## NiPt2Se6 [C2/m]
r²SCAN+SOC results
remark: The undoped crystal's own electrons and holes change the coefficient by 10 μV/K or more up to 10²⁰ per cm³ at 300 K, up to 10²⁰ at 600 K and up to 10²¹ at 900 K, and the second set's often at heavier doping and lower temperature too. Those values, of which some even have their sign reversed, hang on the overlap, and on giving electrons and holes the same relaxation time. r2SCAN can close a real gap. HSE06 gives these bands a gap of 0.11 eV
equilibrium electron-hole pair density of the undoped crystal at room temperature: 1.2e+20 cm⁻³
equilibrium electron-hole pair density of the undoped crystal at 600 K: 2.3e+20 cm⁻³
equilibrium electron-hole pair density of the undoped crystal at 900 K: 3.7e+20 cm⁻³

## cubic spinel zinc orthogermanate, 600 K
r2SCAN results
wavenumber below which modes carry 50% of the heat in a polycrystal with 100 nm grains: 91 1/cm
wavenumber below which modes carry 90% of the heat in a polycrystal with 100 nm grains: 216 1/cm

## pyrochlore Cd2Ru2O7
r2SCAN results
vibrational Helmholtz energy A_vib at 50 K: 61 meV per atom
vibrational Helmholtz energy A_vib at 100 K: 59 meV per atom
vibrational Helmholtz energy A_vib at 200 K: 48 meV per atom
vibrational Helmholtz energy A_vib at 298 K: 29 meV per atom
vibrational Helmholtz energy A_vib at 600 K: -65 meV per atom
vibrational Helmholtz energy A_vib at 1000 K: -246 meV per atom

## SrCrSeO6 [C2]
r²SCAN and HSE06 results
remark: signs depend on the cell's orientation
e14 component of the piezoelectric stress tensor: 0.10 C m⁻²
e16 component of the piezoelectric stress tensor: 0.58 C m⁻²
e21 component of the piezoelectric stress tensor: 0.15 C m⁻²
e22 component of the piezoelectric stress tensor: 0.32 C m⁻²
e23 component of the piezoelectric stress tensor: 0.15 C m⁻²
e25 component of the piezoelectric stress tensor: -0.06 C m⁻²

## CoScTe [F-43m]
r2SCAN results
remark: without LO-TO splitting
highest phonon wavenumber at q = 0 (without LO–TO splitting): 252 1/cm

## Li2BaSi [Pmmn]
r²SCAN+SOC results
remark: The undoped crystal's own electrons and holes change the coefficient by 10 μV/K or more up to 10²⁰ per cm³ at 300 K, up to 10²⁰ at 600 K and up to 10²⁰ at 900 K, and the second set's often at heavier doping and lower temperature too. Those values hang on the overlap, and on giving electrons and holes the same relaxation time. r2SCAN can close a real gap. HSE06 gives these bands no gap
equilibrium electron-hole pair density of the undoped crystal at room temperature: 1.1e+20 cm⁻³
equilibrium electron-hole pair density of the undoped crystal at 600 K: 1.5e+20 cm⁻³
equilibrium electron-hole pair density of the undoped crystal at 900 K: 1.9e+20 cm⁻³

## Tb2SnS5 [Pbam]
r²SCAN+SOC results
remark: The undoped crystal's own electrons and holes change the coefficient by 10 μV/K or more up to 10¹⁹ per cm³ at 600 K and up to 10²⁰ at 900 K, and the second set's often at heavier doping and lower temperature too. Those values, of which some even have their sign reversed, hang on the gap, and on giving electrons and holes the same relaxation time. r2SCAN usually makes a gap too narrow. In the DFT code and without spin-orbit coupling, HSE06 gives these bands a gap of 0.93 eV
undoped thermopower at room temperature with ∇T along a: 57 μV K⁻¹
undoped thermopower at 600 K with ∇T along a: -36 μV K⁻¹
undoped thermopower at 900 K with ∇T along a: -98 μV K⁻¹
intrinsic Seebeck coefficient along the b axis at room temperature: -608 μV K⁻¹
intrinsic Seebeck coefficient along the b axis at 600 K: -374 μV K⁻¹
intrinsic Seebeck coefficient along the b axis at 900 K: -299 μV K⁻¹

## SnSi2As4 [P-42m]
r2SCAN results
tin phonon band centre: 134 1/cm
silicon phonon band centre: 311 1/cm
arsenic phonon band centre: 159 1/cm

## MgIn2SnAs4 [I-42m], electron transport
HSE06+SOC results
Seebeck coefficient S at room temperature and doping concentration 1e+18 cm⁻³: -157 μV K⁻¹
Seebeck coefficient S at room temperature and doping concentration 1e+19 cm⁻³: -48 μV K⁻¹

## aluminium cyclohexaphosphate (AlP3O9)
r2SCAN results
dimensionless Fröhlich coupling strength for electrons: 2.05
electron polaron binding energy: 200 meV
m*_pol (electron): 0.85 m_0
mean longitudinal optical phonon energy: 95 meV

## YMgAl [P-62m], electrons
HSE06+SOC results
Seebeck coefficient S at T = 900 K and doping concentration 1e+18 cm⁻³: -22 μV K⁻¹
Seebeck coefficient S at T = 900 K and doping concentration 1e+19 cm⁻³: -22 μV K⁻¹
Seebeck coefficient S at T = 900 K and doping concentration 1e+20 cm⁻³: -25 μV K⁻¹
Seebeck coefficient S at T = 900 K and doping concentration 1e+21 cm⁻³: -39 μV K⁻¹

## α-sodium cobalt oxide, 600 K
r²SCAN+U results
intragrain lattice thermal conductivity along a for a grain size of 100 nm: 18 W/m-K
phonon thermal conductivity in the b direction inside one 100 nm grain: 18 W/m-K
grain-interior phonon thermal conductivity parallel to c at 100 nm grain size: 4.9 W/m-K

## Cd2GeP4 [Pnma]
r2SCAN results
remark: without LO-TO splitting
highest phonon wavenumber at q = 0 (without LO–TO splitting): 459 1/cm

## delafossite LuAgO2, valence-band holes
HSE06+SOC results
Seebeck coefficient S at T = 900 K and doping concentration 1e+18 cm⁻³: 825 μV K⁻¹
Seebeck coefficient S at T = 900 K and doping concentration 1e+19 cm⁻³: 627 μV K⁻¹
Seebeck coefficient S at T = 900 K and doping concentration 1e+20 cm⁻³: 429 μV K⁻¹
Seebeck coefficient S at T = 900 K and doping concentration 1e+21 cm⁻³: 233 μV K⁻¹

## ScCd3 [P6_3/mmc]
r2SCAN results
free-carrier plasma frequency: 4.5 eV
Fermi-surface rms of the electron group velocity: 0.55 ×10⁶ m/s
Fermi-level density of states g(E_F) summed over spin: 0.54 per eV per atom
electron–phonon coupling constant λ: 0.30
electron–phonon transport coupling constant λ_tr: 0.32
phonon energy at 50% of the integrated transport EPC strength λ_tr: 11 meV

## Cu2MnSiS4 [Pmn21]
r2SCAN results
percentage lattice strain Δa/a at 1% volume dilatation: 0.33
relative change in lattice constant b (%) for a volume expansion of 1%: 0.39
axial strain ε_c (%) at a volume strain of 1%: 0.28

## cubic dirubidium telluride
r²SCAN+rVV10 results
vibrational Helmholtz energy A_vib at 50 K: 10 meV per atom
vibrational Helmholtz energy A_vib at 100 K: -2 meV per atom
vibrational Helmholtz energy A_vib at 200 K: -41 meV per atom
vibrational Helmholtz energy A_vib at 298 K: -92 meV per atom
vibrational Helmholtz energy A_vib at 600 K: -294 meV per atom
vibrational Helmholtz energy A_vib at 1000 K: -623 meV per atom

## cesium trichlorovanadate(II) [P6_3/mmc], 300 K
r²SCAN+U+rVV10 results
κ_L: 1.9 W/m-K
lattice thermal conductivity κ_pure of isotopically pure material: 1.9 W/m-K
phonon thermal conductivity for a grain size of 100 nm: 1.7 W/m-K
phonon thermal diffusivity: 1.3 mm²/s
constant-volume heat capacity: 1.46 MJ/(m³ K)
heat-capacity-weighted anharmonic linewidth (% of frequency): 2.7

## double perovskite Sr2CoTeO6
r²SCAN+U results
rms displacement of Sr along the a axis at 298 K: 0.083 Å
rms vibrational amplitude of Sr in the b direction at 298 K: 0.087 Å
rms vibrational amplitude of strontium in the c direction at 298 K: 0.084 Å
rms displacement of Co along the a axis at 298 K: 0.069 Å
rms vibrational amplitude of Co in the b direction at 298 K: 0.070 Å
rms vibrational amplitude of cobalt in the c direction at 298 K: 0.071 Å

## BaCu2GeS4 [P3_121]
r2SCAN results
maximum Pockels coefficient r_max: 0.66 pm/V
maximum electro-optic figure of merit n³r: 12.3 pm/V
largest n³r divided by the dielectric constant along the field: 1.19 pm/V

## zinc fluorozirconate [R-3]
r2SCAN results
rms vibrational amplitude of zinc in the c direction at 298 K: 0.092 Å
root mean square atomic displacement (Zn, ⊥ c, 298 K): 0.097 Å
rms vibrational amplitude of zirconium in the c direction at 298 K: 0.085 Å
root mean square atomic displacement (Zr, ⊥ c, 298 K): 0.090 Å
rms vibrational amplitude of fluorine in the c direction at 298 K: 0.137 Å
root mean square atomic displacement (F, ⊥ c, 298 K): 0.133 Å

## CaSiAs2 [I-42d]
r2SCAN results
electronic contribution to the dielectric constant: 9.46
ionic dielectric constant: 15.3
refr. index: 3.07
birefringence: 0.131
below-gap reflectance: 0.259
electronic polarisability: 17.0 Å³ per formula unit

## CaPtSi [P213], holes
HSE06+SOC results
Seebeck coefficient S at room temperature and doping concentration 1e+18 cm⁻³: 7 μV K⁻¹
Seebeck coefficient S at room temperature and doping concentration 1e+19 cm⁻³: 7 μV K⁻¹
Seebeck coefficient S at room temperature and doping concentration 1e+20 cm⁻³: 7 μV K⁻¹
Seebeck coefficient S at room temperature and doping concentration 1e+21 cm⁻³: 8 μV K⁻¹

## Na4P2S6 [C2/m], electrons
HSE06+SOC results
maximum PF/τ at room temperature: 5.2 ×10¹⁰ W/(m K² s)
maximum PF/τ at 600 K: 15 ×10¹⁰ W/(m K² s)
maximum PF/τ at 900 K: 23 ×10¹⁰ W/(m K² s)